Calculated properties

At the RPBE//r²SCAN+rVV10 level, the reaction Al(CH3)2* → AlCH3* + CH3(g) (desorption of a radical) at a surface P atom on otherwise unpassivated GaP(110) surface (1.25 nm² cell) (remark: not checked against measurements) shows a reaction energy for desorption of 1.95 eV.
According to RPBE//r²SCAN+rVV10, the reaction H* → H(g) (desorption of a radical) at a surface C atom on H-saturated diamond(110) (1.07 nm² cell) (remark: not checked against measurements) has a reaction energy for desorption of 4.01 eV.